Calculated properties

formula & symmetry & system & method & remark & result \\
\hline
MnCo4Te6 & R-3 & - & PBEsol+DMFT & not the ground state & maximum long-time d-shell magnetic moment in the paramagnetic phase 3.007 μB; largest instantaneous d-shell magnetic moment 3.254 μB \\
FeSO₄ & C2/c & lattice parameters set to CuSO₄ values & PBEsol+DMFT & - & maximum long-time d-shell magnetic moment in the paramagnetic phase 3.870 μB; largest instantaneous d-shell magnetic moment 3.887 μB \\
NbW₃SSe₇ & P3m1 & - & PBEsol+DMFT & - & maximum long-time d-shell magnetic moment in the paramagnetic phase 0.212 μB; largest instantaneous d-shell magnetic moment 1.708 μB; quasiparticle mass enhancement 1.119 \\
Co₄PtMn₃ & R3m & - & PBEsol+DMFT & - & maximum long-time d-shell magnetic moment in the paramagnetic phase 2.041 μB; largest instantaneous d-shell magnetic moment 2.777 μB; quasiparticle mass enhancement 2.352 \\